{"formula": "Sc2ZrN2", "sg": "Immm", "xc": "DFT (LDA)", "DOS within ~0.2 eV of EF [states/eV per atom]": 0.499}
{"formula": "B4N3P", "sg": "P3m1", "xc": "DFT-PBEsol", "lowest Γ-point phonon frequency excluding acoustic modes (imaginary reported as negative) [cm-1]": 216.4, "phonon-induced electrical resistivity parallel to the basal plane at 300 K [μΩ-cm]": 25.66, "c-axis ρe-ph at 300 K [μΩ-cm]": 65.42, "λe-ph": 0.269, "conduction-electron mean free path at 300 K [nm]": 12.76}
{"formula": "hexagonal PbHOBr", "sg": "P6₃mc", "xc": "vdW-DF2", "lowest Γ-point phonon frequency excluding acoustic modes (imaginary reported as negative) [cm-1]": 23.97}
{"formula": "rhombohedral Ga₄NAs₂P", "sg": "R3m", "xc": "DFT-PBEsol", "remark": "without LO-TO splitting", "highest-frequency Γ mode without LO–TO splitting [cm-1]": 568}